RhNi6Ag in P4/mmm, no. 123, using the RhNi6Cu cell parameters; r²SCAN; DOS within ~0.2 eV of EF 0.944 states/eV per atom; spin polarization near the Fermi level -68.34 %; largest on-site spin moment 0.896 μB
HfZr4In in Cmmm; PET-MAD-S 1.6 (machine-learned potential); E_f -0.1 eV per atom
XeC2O4F2 in C2/m, no. 12, pressurized to 3 GPa; DFT-LDA; computed bandgap energy 2.8 eV
W5MoN6 in P3m1, no. 156, (0001) plane strained biaxially by +2%; GGA-PBEsol; DOS within ~0.4 eV of EF 0.692 states/eV per atom; elastic strain energy 12.15 meV per atom; half-trace of the in-plane stress tensor (compression negative) 7.988 GPa
SeOI2 in P21/m, no. 11, using the SOI2 cell parameters; DFT-LDA; computed bandgap energy 1.1 eV
RhInCu2 in Pmm2; GGA-PBEsol; volume 14 Å^3/atom
1T-PdSe2 in P-3m1, -2.4% uniaxial strain along [0001]; revTPSS; DOS within ~0.2 eV of EF 0.392 states/eV per atom; average vF 5.603 10⁵ m/s; elastic strain energy 1.595 meV per atom; longitudinal stress in uniaxial tension (+) or compression (−) -1.037 GPa
Mg3SnPb2As3Sb3 in Cm, no. 8; GGA-PBEsol; volume 31 Å^3/atom